| Crystal | Case | Theory | Remark | Standard deviation of the whole ESR pattern from In, Ga and H hyperfine splittings [mT] | Standard deviation of the whole ESR pattern from In, Ga and H hyperfine splittings (without the nucleus that adds most) [mT] | Participation ratio of the spin (as a share of a cell of about 170 atoms) |
|---|---|---|---|---|---|---|
| low-density a-InGaZnO₄ model with ρ = 5.53 g·cm⁻³ | O vacancy (charge +1; the missing O was bonded to 2 In and 1 Ga; nearest metals Ga at 1.3 Å, In at 1.9 Å, In at 2.7 Å, Ga at 3.3 Å and Zn at 3.6 Å) | r2SCAN | not checked against measurements; a learned potential made the glass; this form is never the stable one in HSE06 | 190.6 | 38.1 | 0.056 |